Simulation summary

The (011) facet of F$_{12}$Ta$_{2}$V (space group #2) (terminated by F over F and F) was studied in r²SCAN+U+rVV10, where its moment within spheres of topmost atoms (V) equals 2.23 μB.
Within r2SCAN meta-GGA, the (021) facet of CaO$_{3}$V (space group #12) (terminated by 2 O over O) is found to have a moment within spheres of topmost atoms (V) of 0.51 μB.
The (31$\bar{2}$) facet of Ni$_{4}$O$_{5}$Zn (space group #12) (terminated by Ni4O5Zn over Ni4O5Zn) was studied in r²SCAN+U, where its moment within spheres of topmost atoms (Ni) equals 1.65 μB.
The (10-11) surface of Sc3MoO6 (space group R-3) (ending in half a plane of Mo over O) was studied in r²SCAN+U, where its moment within spheres of topmost atoms (Mo) equals 0.39 μB.
Within r²SCAN+U, the (010) facet of ClCsMn$_{2}$O$_{7}$V$_{2}$ (space group #28) (terminated by a half-occupied layer of Mn$_{2}$Cl$_{2}$ over Cs) is found to have a moment within spheres of topmost atoms (Mn) of 3.91 μB.
The (110) surface of V(PO4)F (space group C2/c) (ending in half a plane of V over O) was studied in r²SCAN+U, where its moment within spheres of topmost atoms (V) equals 0.80 μB.
Within r2SCAN meta-GGA, the (110) facet of V$_{4}$Zn$_{5}$ (space group #139) (terminated by a half-occupied layer of Zn over V$_{2}$Zn) is found to have a moment within spheres of topmost atoms (V) of 1.09 μB.
The (110) facet of cubic F$_{6}$K$_{2}$Mn (terminated by 2 F over K$_{2}$MnF$_{2}$) was studied in r²SCAN+U, where its moment within spheres of topmost atoms (Mn) equals 2.48 μB.
The (001) surface of UTe4Br5 (space group P-1) (ending in Br over Te) was studied in r²SCAN+rVV10, where its moment within spheres of topmost atoms (U) equals 1.95 μB.
Within r2SCAN meta-GGA, the (130) surface of CaFeOSe (space group Cmc21) (ending in O over Fe) is found to have a moment within spheres of topmost atoms (Fe) of 3.03 μB.
Within r²SCAN+U, the (10-10) surface of PrCrTeO6 (space group P-31c) (ending in Cr (out of CrTe) over half a plane of O, half a plane of O, Te (out of CrTe) and Pr2O4) (remark: 4f moments left out) is found to have a moment within spheres of topmost atoms (Cr) of 2.29 μB.
The (10$\bar{1}$0) facet of BeLa$_{3}$S$_{7}$V (space group #173) (terminated by La over S, S and BeS) was studied in r2SCAN meta-GGA, where its moment within spheres of topmost atoms (V) equals 1.68 μB.
The (10$\bar{1}$0) facet of Cu$_{2}$Eu$_{3}$P$_{4}$Zn$_{2}$ (space group #164) (terminated by a half-occupied layer of Eu over CuZnP$_{2}$) was studied in r2SCAN meta-GGA, where its moment within spheres of topmost atoms (Eu) equals 6.86 μB.
The (100) facet of beta-B$_{4}$CuO$_{7}$ (terminated by O over B) was studied in r2SCAN meta-GGA, where its moment within spheres of topmost atoms (Cu) equals 0.69 μB.
The (10$\bar{1}$0) facet of AsMnRu (space group #189) (terminated by Mn over As) was studied in r2SCAN meta-GGA, where its moment within spheres of topmost atoms (Mn) equals 4.02 μB.
The (01$\bar{1}$) facet of BaCr$_{2}$O$_{14}$P$_{4}$ (space group #2) (terminated by O (out of CrO) over Cr (out of CrO) and O) was studied in r²SCAN+U, where its moment within spheres of topmost atoms (Cr) equals 2.30 μB.
Within r2SCAN meta-GGA, the (10$\bar{1}$1) facet of CoNi$_{4}$ (space group #166) (terminated by Ni over Ni and Co) is found to have a moment within spheres of topmost atoms (Ni) of 0.86 μB and a moment within spheres of topmost atoms (Co) of 2.05 μB.
The (110) facet of zinc blende MnSe (space group #216) (terminated by MnSe over MnSe) was studied in r2SCAN meta-GGA, where its moment within spheres of topmost atoms (Mn) equals 4.21 μB.
The (001) surface of V5Te8 (space group C2/m) (ending in half a plane of V over Te) was studied in r²SCAN+rVV10, where its moment within spheres of topmost atoms (V) equals 1.16 μB.
Within r2SCAN meta-GGA, the (110) surface of Cu2ScO4 (space group C2/c) (ending in half a plane of Cu over ScO) is found to have a moment within spheres of topmost atoms (Cu) of 0.31 μB.
The (10-11) surface of Ba6Os2ON6 (space group R-3) (ending in N over Ba and OsN) was studied in r2SCAN meta-GGA, where its moment within spheres of topmost atoms (Os) equals 0.20 μB.
The (001) surface of Gd3MnI3 (space group P21/m) (ending in I over I and Gd) was studied in r²SCAN+rVV10, where its moment within spheres of topmost atoms (Gd) equals 7.41 μB and its moment within spheres of topmost atoms (Mn) equals 3.47 μB.
Within r2SCAN meta-GGA, the (101) facet of MnSe$_{3}$Y (space group #62) (terminated by Se over Y) is found to have a moment within spheres of topmost atoms (Mn) of 4.31 μB.
The (001) facet of K2NiF4-type O$_{4}$RuSr$_{2}$ (terminated by O over Sr) was studied in r2SCAN meta-GGA, where its moment within spheres of topmost atoms (Ru) equals 1.10 μB.
Within r2SCAN meta-GGA, the (10-11) surface of AlB2-type MnB2 (space group P6/mmm) (ending in B over Mn) is found to have a moment within spheres of topmost atoms (Mn) of 3.02 μB.
The (100) facet of F$_{12}$Mn$_{3}$SrTl$_{4}$ (space group #229) (terminated by a half-occupied layer of Tl$_{4}$F$_{2}$ over F) was studied in r²SCAN+U, where its moment within spheres of topmost atoms (Mn) equals 4.16 μB.
Within r2SCAN meta-GGA, the (100) facet of CeRhSi$_{3}$ (space group #107) (terminated by CeRhSi$_{3}$ over CeRhSi$_{3}$) is found to have a moment within spheres of topmost atoms (Ce) of 0.98 μB.
The (001) facet of Ge$_{2}$Mn$_{2}$U (space group #139) (terminated by a half-occupied layer of U over Ge) was studied in r2SCAN meta-GGA, where its moment within spheres of topmost atoms (U) equals 2.57 μB.
Within r2SCAN meta-GGA, the (100) surface of NaTi5Se8 (space group C2/m) (ending in Se over Ti) is found to have a moment within spheres of topmost atoms (Ti) of 0.35 μB.
The (101) facet of BaFMnSb (space group #129) (terminated by Ba over MnF) was studied in r²SCAN+rVV10, where its moment within spheres of topmost atoms (Mn) equals 4.21 μB.
Within r²SCAN+rVV10, the (011) surface of C2H12F6N2O6P2U2 (space group P-1) (ending in HF over H and O) is found to have a moment within spheres of topmost atoms (U) of 1.59 μB.
The (100) facet of BaF$_{4}$Ni (space group #36) (terminated by a half-occupied layer of BaF4Ni over BaF4Ni) was studied in r²SCAN+U, where its moment within spheres of topmost atoms (Ni) equals 1.70 μB.